First-principles data

With PBE0-D3(BJ), we obtain for the gas-phase reaction Sc(NH2)3 → Sc(NH2)2 + NH2 a r(Sc-N), leaving ligand, reactant geometry of 1.994 Å, a total Wiberg-Mayer bond index to the leaving ligand of 0.95, a relaxed bond force constant k_relaxed for the bond that dissociates of 265 N/m, a Q_Bader(L), L = leaving ligand, reactant geometry of -0.68 e and an electronic dissociation energy to unrelaxed fragments of 427 kJ/mol.
With PBE0-D3(BJ), we obtain for the gas-phase reaction ScCl2(NiPr2) → ScCl2 + NiPr2 a r(Sc-N), leaving ligand, reactant geometry of 1.945 Å, a total Wiberg-Mayer bond index to the leaving ligand of 0.95, a relaxed bond force constant k_relaxed for the bond that dissociates of 291 N/m, a Q_Bader(L), L = leaving ligand, reactant geometry of -0.51 e and an electronic dissociation energy to unrelaxed fragments of 400 kJ/mol.